Computed values

We ran r²SCAN on In<sub>2</sub>Zn<sub>4</sub>Ni<sub>9</sub>Ca<sub>3</sub> [Cmmm] and found that its ΔE<sub>f</sub> is -0.24 eV per atom.
We ran r²SCAN on Zn<sub>2</sub>NCl [Pna2<sub>1</sub>] and found that its ΔE<sub>f</sub> is -0.65 eV per atom.
We ran r²SCAN+rVV10 on MnVO3 [Cc] and found that its ΔE<sub>f</sub> is -2.41 eV per atom.
We ran r²SCAN on In<sub>4</sub>Sc [Cmmm] and found that its ΔE<sub>f</sub> is -0.28 eV per atom.
When VI<sub>2</sub> [Fd-3m] is calculated with r²SCAN+U+rVV10, the ΔE<sub>f</sub> is -0.77 eV per atom. In the lab, VI2 (P-3m1) shows a formation enthalpy of -251.5 kJ/mol (298 K).
When Ni<sub>4</sub>Eu<sub>3</sub>Ca [P3m1] is calculated with r²SCAN, the ΔE<sub>f</sub> is -0.13 eV per atom.
We ran r²SCAN on LuFeGa5 [P4/mmm] (no spin) and found that its ΔE<sub>f</sub> is -0.32 eV per atom.
We ran r²SCAN+rVV10 on MoFeCoO<sub>6</sub> [P-42<sub>1</sub>m] and found that its ΔE<sub>f</sub> is -1.75 eV per atom.
We ran r²SCAN+U+rVV10 on Cr<sub>2</sub>RbCl<sub>6</sub> [Cm] and found that its ΔE<sub>f</sub> is -1.56 eV per atom.
We ran GGA-PBE on Mo<sub>2</sub>VC<sub>3</sub> [P6<sub>3</sub>/mmc] and found that its ΔE<sub>f</sub> is -0.22 eV per atom.
We ran r²SCAN on Sr2MnMoO6 [P21/c] and found that its ΔE<sub>f</sub> is -2.68 eV per atom.
We ran r²SCAN+U on Rb2Co3F12 [P-1] and found that its ΔE<sub>f</sub> is -2.30 eV per atom.
When Tl2Ag3InTe4 [Pmn21] is calculated with GGA-PBEsol, the ΔE<sub>f</sub> is -0.14 eV per atom.
When CaPt2In [Cmc21] is calculated with r²SCAN, the ΔE<sub>f</sub> is -0.79 eV per atom.
We ran GGA-PBE on KGeF<sub>5</sub> [P6<sub>3</sub>/mmc] and found that its ΔE<sub>f</sub> is -2.59 eV per atom.
We ran GGA-PBE on Co2ZrIn [Fm-3m] and found that its ΔE<sub>f</sub> is -0.27 eV per atom.
When Gd<sub>2</sub>LiRbO<sub>4</sub> [Cmcm] is calculated with GGA-PBE, the ΔE<sub>f</sub> is -2.75 eV per atom.
When SnTlS<sub>2</sub> [Fd-3m] is calculated with r²SCAN, the ΔE<sub>f</sub> is -0.40 eV per atom.
When SnOsU [F-43m] is calculated with GGA-PBE, the ΔE<sub>f</sub> is 0.10 eV per atom.
We ran GGA-PBE on Al<sub>4</sub>Pd<sub>3</sub>Ni [Im-3m] and found that its ΔE<sub>f</sub> is -0.78 eV per atom.
When V<sub>2</sub>O<sub>4</sub>·H<sub>2</sub>O [Fmm2] is calculated with r²SCAN, the ΔE<sub>f</sub> is -1.96 eV per atom.
When BeNiHf [P4/nmm] is calculated with r²SCAN, the ΔE<sub>f</sub> is -0.36 eV per atom.
We ran r²SCAN+U on IrNiSr<sub>2</sub>O<sub>6</sub> [R-3] and found that its ΔE<sub>f</sub> is -2.01 eV per atom.
When BiPd<sub>3</sub>Mg<sub>4</sub> [P4/mmm] is calculated with r²SCAN, the ΔE<sub>f</sub> is -0.54 eV per atom.
When AuLu<sub>2</sub>CsO<sub>4</sub> [P-6m2] is calculated with HSE, the ΔE<sub>f</sub> is -2.47 eV per atom.
When NiAs-type MnSb [P6<sub>3</sub>/mmc] is calculated with GGA-PBE, the ΔE<sub>f</sub> is 0.01 eV per atom. In the lab, it shows a formation enthalpy of -27.2 kJ/mol, or -0.141 eV/atom (hexagonal, 298 K).
We ran r²SCAN+U+rVV10 on wurtzite MnO [P6<sub>3</sub>mc] and found that its ΔE<sub>f</sub> is -1.95 eV per atom. Experiment gives MnO (cubic, Fm-3m) a formation enthalpy of -2 eV/atom (298 K).
We ran HSEsol on PbTi2O6 [P-31m] and found that its ΔE<sub>f</sub> is -2.45 eV per atom.
When ZnSrF<sub>4</sub> [I4<sub>1</sub>/a] is calculated with GGA-PBE, the ΔE<sub>f</sub> is -3.11 eV per atom.
We ran r²SCAN on CoNbGe [Pnma] and found that its ΔE<sub>f</sub> is -0.42 eV per atom.
We ran r²SCAN+rVV10 on Be<sub>2</sub>PCl [Pna2<sub>1</sub>] and found that its ΔE<sub>f</sub> is -0.69 eV per atom.
When Co<sub>4</sub>TiZr [R-3m] is calculated with r²SCAN, the ΔE<sub>f</sub> is -0.21 eV per atom.